{"compound": "amorphous indium gallium oxide (3:1 In:Ga) with one O replaced by N", "system": "site: O, original coordination: 4 In (2.15, 2.16, 2.17, 2.21 Å)", "method": "HISS", "remark": "a learned potential made the glass; not checked against measurements, and a related check on crystals missed; a single hole may be bound too weakly; one site in one model; includes a lasting rearrangement of the glass", "(+/0) level's depth below the conduction band minimum [eV]": 1.59, "(+/0) level relative to the valence band maximum [eV]": 1.55}
{"compound": "elementary step CH2NH2* + * → CH2NH* + H* on Rh(111)", "method": "RPBE//rev-vdW-DF2", "reaction barrier measured from the adsorbed reactant [eV]": 1.41}
{"compound": "TaN", "space_group": "P-6m2", "system": "random substitution of tantalum by silicon, Ta-site fraction 24%, overall site fraction 11.8/100", "method": "GGA-PBEsol", "remark": "many defects may have changed form on relaxing", "typical Si–Si nearest-neighbor distance [Å]": 2.75, "typical distance d(Si–Ta) to the closest Ta atom [Å]": 2.62, "typical distance d(Si–N) to the closest N atom [Å]": 1.84, "typical Ta–Ta nearest-neighbor distance [Å]": 2.86, "typical distance d(Ta–N) to the closest N atom [Å]": 2.13, "typical N–N nearest-neighbor distance [Å]": 2.76}
{"compound": "sinoite (Si2N2O)", "system": "F-on-O substitution (F(O)), charge +1, atom: O with 2 Si at 1.62 Å, 3.3 Å from the defect", "method": "r²SCAN", "net Bader charge on O in the ground state [e]": -1.64, "defect-induced change in the Bader charge on oxygen [e]": 0.00}
{"compound": "hydrogenated amorphous silicon nitride (SiN:H) with 20% H (modelled as Si44N62H26)", "system": "reaction Si-N + HF → Si-F + H-N of one molecule with one Si-N bond, at one 1.76 Å bond picked as typical, with the attacked Si bonded to 4 N, and the leaving N to 3 Si at angles of 120° and 122° to the bond", "method": "transition-state theory on r²SCAN+rVV10", "remark": "not checked against measurements; the glass is a bond-switching model; the highest of 2 saddles; rough, as the saddle's unstable mode wasn't resolved; the attacked bond doesn't fully break; a higher saddle may lie on the way; no tunnelling or back reaction", "base-10 logarithm of the ZPE-inclusive rate prefactor in s⁻¹ at 25 °C": 11.9, "log₁₀ k (k in s⁻¹, from the reactant complex, 400 °C)": 5.0, "log10 of the rate in s⁻¹, normalized per bond, at the equilibrium gas loading for 1 bar and 400 °C": 0.3, "base-10 logarithm of the ZPE-inclusive rate prefactor in s⁻¹ at 400 °C": 12.2, "log₁₀ k (k in s⁻¹, from the reactant complex, 900 °C)": 8.2, "log10 of the rate in s⁻¹, normalized per bond, at the equilibrium gas loading for 1 bar and 900 °C": 2.3}
{"compound": "near-surface O out-diffusion in Cu(111)", "system": "O coverage 2.0 nm⁻², lowest-energy subsurface site (depth ≤ 2.15 Å) → lowest-energy adsorption site", "method": "rev-vdW-DF2 + harmonic transition-state theory", "decimal logarithm of the rate constant k in reciprocal seconds at 200 °C": 11.9, "decimal logarithm of the rate constant k in reciprocal seconds at 300 °C": 12.0, "decimal logarithm of the rate constant k in reciprocal seconds at 400 °C": 12.1}
{"compound": "aqueous cleavage of the Si-O bond of SiH-O at a corner of the cage Si4O6, whose other corners bear H (a cluster model of hydrogen silsesquioxane) by water", "system": "neat H₂O, 3 added explicit H₂O, associative route other than the lowest-lying one located", "method": "ωB97M-V/C-PCM//B3LYP-D4", "remark": "this method missed its lab check; rough, as a constrained structure stands in for a saddle", "activation free energy at 25 °C (largest rise from the reactants or any earlier minimum) [kJ/mol]": 75.5}
{"compound": "Pd2Si", "space_group": "P-62m", "system": "interstitial O, another low site, O next to 2 Si, 1.75 Å from the nearest ideal Si site", "method": "r²SCAN", "remark": "rough, from a coarse k-mesh", "defect relaxation volume [Å3]": 11.3}
{"compound": "hydroxylated (-111)-oriented monoclinic ZrO2 surface with 2.3 × 10¹⁴ terminal OH, 2.3 × 10¹⁴ bridging OH and 2.3 × 10¹⁴ H2O per cm²", "system": "band of the O-H stretch of hydrogen-bonded OH2 bonded to Zr (3 modes per cell), cell area 1.3 nm²", "method": "r²SCAN+rVV10", "remark": "such values missed their lab check in r2SCAN+rVV10", "harmonic wavenumber of the lowest mode in the band [cm^-1]": 2912, "ω_harm (highest mode of the band) [cm^-1]": 2923}
{"compound": "clean W(110)", "system": "reaction [CH2O]* + HfCp2Me2 → Me* + [CH2O]Hf(C5H5)2Me* (HfCp2Me2 = bis(cyclopentadienyl)dimethylhafnium) at a full inhibitor layer of trimethoxy(propyl)silane (bound by Si(nPr)(OMe)3 → SiC5H13O2* + CH2O* + ½ H2; 2.0 per nm²), 1.48 nm² periodic slab, gas held at 10 Pa", "method": "transition-state theory on optB88-vdW//r²SCAN+rVV10", "remark": "not checked against measurements; an unconfirmed saddle; with estimated vibrations", "log10 of the first-order rate constant for reaction of the adsorbed species, in s⁻¹, at 250 °C": -4.3}
{"compound": "wurtzite GaN with Zn on 8.33% of the cation sites and Nb on 4.17% of the cation sites", "system": "stress-free, one quasi-random Ga42Zn4Nb2N48 cell, uniform polarization reversal through the layered hexagonal structure", "method": "LDA", "remark": "the same calculation in r2SCAN+rVV10 missed its lab check; real films switch at far lower fields", "intrinsic E_c from the steepest slope of the path (forward) [MV/cm]": 33.4, "intrinsic coercive field from max. dE/dP along the path, backward switching [MV/cm]": 34.3}
{"compound": "amorphous Al2O3 surface with an OH density of 7.2 nm⁻²", "system": "reaction BuPO3H2 → O2P(OH)Bu* + H* (by O-H scission; BuPO3H2 = butylphosphonic acid), 1.11 nm² periodic slab, gas held at 10 Pa", "method": "transition-state theory on r²SCAN+rVV10", "remark": "this method missed its lab check on sticking probabilities; one patch of a glass that a learned potential made; other bonds change too; the product can fall back, so it assumes a further step that takes 1 s; the slab has a lower form; with estimated vibrations", "log10(r_net / s⁻¹) per site at 150 °C, competing reactions neglected": -2.3, "log10(r_net / s⁻¹) per site at 250 °C, competing reactions neglected": -1.5, "log10(r_net / s⁻¹) per site at 350 °C, competing reactions neglected": -0.9, "log10(r_net / s⁻¹) per site at 450 °C, competing reactions neglected": -0.7}
{"compound": "amorphous In-Ga-Zn oxide (In:Ga:Zn = 1:1:2)", "system": "Zn atom (bonded to 5 O; 3.35 Å from the defect) at an O vacancy holding one H (charge +1; as H on metal; the missing O was bonded to 2 Ga and 1 Zn; nearest metals Ga at 1.8 Å, Ga at 2.1 Å, Ga at 3.2 Å, Zn at 3.4 Å and Zn at 3.4 Å)", "method": "LAK on r²SCAN geometries", "remark": "such values missed their lab check; a learned potential made the glass; includes a lasting rearrangement of the glass", "C_Q(⁶⁷Zn) [MHz]": -22.1}
{"compound": "attack by H2O2, with retention of its O–O bond, that ruptures the Ge–O bond of a Ge(OH)3-OGe(OH)3 cluster representing GeO2 in aqueous medium", "system": "3 additional explicit water molecules, 1 M etchant, associative mechanism", "method": "LC-ωPBE-D3(BJ)/SMD//B3LYP-D4", "remark": "this method missed its lab check", "G_rel of the reactant complex (RC) at 25 °C, with the infinitely separated reactants set to zero [kJ/mol]": 14.4, "Gibbs free energy of the first intermediate (adduct) relative to the separated reactants at 25 °C [kJ/mol]": 52.9, "ΔG of the second intermediate vs. separated reactants (adduct, 25 °C) [kJ/mol]": 48.9, "free energy of the third transition state (Ge-O bond breaking) with respect to the isolated reactants at 25 °C [kJ/mol]": 53.9, "relative Gibbs energy of the post-reaction complex (25 °C, separated reactants as zero) [kJ/mol]": 40.3}
{"compound": "bond-breaking step that turns adsorbed AlHI2 into adsorbed AlHI plus iodine adatom on Al/Co-terminated CoAl(110)", "method": "rev-vdW-DF2", "remark": "the barrier may be too low, as DFT didn't follow the whole path", "r(Al···I) of the scissile bond in the transition structure [Å]": 3.72, "ν‡ (magnitude of the imaginary frequency, fixed slab) [cm^-1]": 12, "net Bader charge of the adsorbate at the transition state [e]": 0.12, "E_ZPE(TS) − E_ZPE(IS) [eV]": -0.01}
{"compound": "InGaZnO4 (amorphous, quench rate = 3 K/ps)", "system": "O atom (bonded to 1 Ga and 3 Zn; 3.06 Å from the defect) at an O vacancy (charge 0; the missing O was bonded to 2 In and 1 Zn; nearest metals Zn at 1.6 Å, In at 1.9 Å, In at 1.9 Å, Ga at 3.3 Å and Zn at 3.6 Å)", "method": "HSE06 on r²SCAN geometries", "remark": "such values missed their lab check; a learned potential made the glass", "NQCC C_Q for ¹⁷O [MHz]": -3.00}
{"compound": "beta-Si3N4 (0001) (clean surface)", "system": "surface Si atom (bonded to 3 N, and to O of the adsorbate; 0.2 Å below the adsorbate-free surface's top heavy atom) beside reacted acetic acid (split into C2H3O (on N and Si) and OH (on Si)), surface coverage 0.67 nm⁻²", "method": "PBEsol ΔSCF on r²SCAN+rVV10 geometries", "remark": "its lab check passed, but had no case like this; the surface is metastable, as it has a lower form; other products may be lower", "Si 2p3/2 binding energy (referenced to the vacuum level of the adsorbate-free surface, calibrated to one measured line) [eV]": 107.74, "Si 2p3/2 binding energy shift relative to the substrate peak [eV]": 1.01}
{"compound": "amorphous form of Ga2O3", "system": "O atom (neighbours Ga at 1.83 Å (which has 4 O), Ga at 1.91 Å (5 O), Ga at 1.94 Å (5 O)), quenched structure 3, no defects", "method": "HSE06 ΔSCF on r²SCAN geometries", "remark": "not checked against measurements; a learned potential made the glass", "O 1s chemical shift in binding energy, referenced to the average of all O sites in the defect-free film [eV]": -0.26}
{"compound": "GaN(0001) with every outermost Ga singly capped (OH:H2O = 3:1), after adsorptive uptake of 3.8 HF nm⁻²", "system": "1.05 nm² surface cell", "method": "r²SCAN+rVV10", "remark": "a rebuilt layer, which a real surface needn't reach; the polar slab has an unscreened field; the starting surface has a lower form", "E_v of the slab's upper half relative to E_vac [eV]": -6.91, "lowest empty level of the top half of the slab, measured from vacuum [eV]": -3.70}
{"compound": "wurtzite AlN with Ga on 8.33% of the cation sites and La on 8.33% of the cation sites", "system": "stress-free, one quasi-random Al40Ga4La4N48 cell", "method": "r²SCAN+rVV10", "average Z*_Born(N) for directions perpendicular to c [e]": -2.69, "average Born effective charge of N along the c axis [e]": -2.81}
{"compound": "N in place of one Si atom in the top plane of the Si-terminated C54-TiSi2(111) surface", "system": "axes a < b < c, N relaxes off the site", "method": "r²SCAN+rVV10 on rescaled rev-vdW-DF2 geometries", "remark": "the same calculation in rev-vdW-DF2 missed its lab check on pure metals; the clean surface is partly reconstructed; reference state: metastable, as a structure with a displaced host atom lies lower", "segregation energy E_seg with respect to the same type of site at a depth of 4.4 Å (negative if this site is favoured) [eV]": -2.13}
{"compound": "gaseous Mo(NtBu)Me⁺", "system": "triplet, cation of: (tert-butylimido)(methyl)molybdenum", "method": "ωB97X-D3(BJ)", "energy of zero-point vibrations [eV]": 4.417}
{"compound": "AbC/AcB structure of antiparallel (AP) bilayer HfSe2", "system": "ε_xx = ε_yy = +2%, atomic planes listed from the bottom, A/B/C for anions and a/b/c for cations", "method": "rev-vdW-DF2", "remark": "not checked against measurements", "calculated E_g [eV]": 0.66}
{"compound": "H-free amorphous silicon oxycarbide (9% C) with one extra In atom", "system": "E_F at midgap", "method": "PBEsol on r²SCAN geometries", "remark": "not checked against measurements; the glass is a bond-switching model", "thermodynamically stable charge state [e]": 1}
{"compound": "a free-standing (112) film of 8 cation layers cut from tetragonal (P42/nmc) Hf0.5Zr0.5O2", "system": "indexed on a 3.6 × 3.6 × 5.2 Å cell, Hf and Zr in alternate planes, at +1.5% biaxial strain, bare", "method": "r²SCAN+rVV10", "remark": "not checked against measurements; it may have no barrier to the lower form; only metastable", "average surface M–O_2c bond length [Å]": 1.98, "average Bader charge on surface O atoms bonded to 2 cations [e]": -1.25, "average surface M–O_3c bond length [Å]": 2.14, "average Bader charge on surface O atoms bonded to 3 cations [e]": -1.33}
{"compound": "intermediate in the gas-phase ligand-exchange reaction RhCl(PF3)2 + AlH(CH3)2 → RhH(PF3)2 + Al(CH3)2Cl", "system": "spin multiplicity 1, containing both the breaking and the forming bonds", "method": "ωB97X-D3(BJ)", "entropy relative to the separated reactants at 298 K and 1 bar [J/(mol K)]": -176.0, "rhodium–aluminum interatomic distance for the additional bond joining the reactants [Å]": 2.74, "order of the additional rhodium-aluminum bond between the two reacting species from Mayer analysis": 0.23, "Hirshfeld charge of the first reactant fragment [e]": 0.04}
{"compound": "the aqueous cleavage of the Si-N bond of Si(NH2)2(OH)-NHSiH3 (a cluster model of silicon nitride) by acid hydrolysis with H3O⁺", "system": "3 further explicit waters, etchant at 1 mol/L, associative path", "method": "PBE0-D3(BJ)/SMD//B3LYP-D4", "remark": "this method missed its lab check", "free energy of adduct intermediate IM3 with respect to the isolated reactants at 25 °C [kJ/mol]": -23.7, "Gibbs energy ΔG of the 2-fold H-transfer transition state TS4 referenced to the separate reactants at 25 °C [kJ/mol]": -13.5, "ΔG_IM4 relative to the sum of the isolated reactants (adduct, T = 25 °C) [kJ/mol]": -69.6, "G(TS5, Si–N cleavage) − G(separated reactants) at 25 °C [kJ/mol]": -45.2, "relative Gibbs energy of the post-reaction complex (25 °C, separated reactants as zero) [kJ/mol]": -102.0}
{"compound": "amorphous InGaZnO_x (In/Ga/Zn molar ratio 5/1/6)", "system": "In atom (bonded to 5 O and 1 H; to 6 O without the defect; 2.24 Å from the defect) at an O vacancy holding one H (charge -1; as H on metal; the missing O was bonded to 4 In; nearest metals In at 1.7 Å, In at 2.2 Å, In at 2.3 Å, In at 2.6 Å and In at 3.7 Å)", "method": "HSE06 on r²SCAN geometries", "remark": "such values missed their lab check, which had only other elements; a learned potential made the glass; it may ionize in a larger cell; metals trap two of the electrons, and in HSE06 such forms are almost never as stable as charge +1", "quadrupole coupling constant C_Q of ¹¹⁵In [MHz]": -186}
{"compound": "gallium phosphide (GaP)", "system": "technetium substitutional on gallium, M_tot = 1 μ_B at q = +1, M_tot = 0 μ_B at q = 0", "method": "DD-r²SCAN + one-dimensional multiphonon theory with HSE06 coupling", "remark": "other routes probably dominate; such values missed their lab check badly, and real capture can be far faster", "direct MPE hole capture cross section at 300 K (initial charge 0) [cm²]": 5.8e-19}
{"compound": "breakup of the free Pb(OH)4⁻ ion into separated Pb(OH)3 and OH⁻ fragments", "method": "ωB97M-V//ωB97X-D3(BJ)", "remark": "not checked against measurements", "dissociation energy D_0 [eV]": 3.00}
{"compound": "diffusion of the interstitial H along the Σ13 (510)[001] symmetric tilt grain boundary in diamond-cubic Si", "system": "charge -1", "method": "r²SCAN", "remark": "not checked against measurements; no finite-size charge correction", "migration energy along [001] [eV]": 0.67, "migration energy along [1-50] [eV]": 0.64, "lowest-direction migration energy relative to bulk [eV]": 0.22}
{"compound": "clean anatase TiO2(101) surface", "system": "ordered monolayer of the thiol C11H24OS (R-SH → RS* + H*, R = 11-hydroxyundecyl, H* on a surface anion), molecular coverage 2.58 nm⁻², 1 per periodic cell", "method": "optB88-vdW on rev-vdW-DF2 geometries", "remark": "this kind of calculation missed its lab check; such changes were mostly too negative; protons moved, so the layer isn't quite the equation's product", "work function change upon coating (vacuum level shift, no band bending) [eV]": -1.66}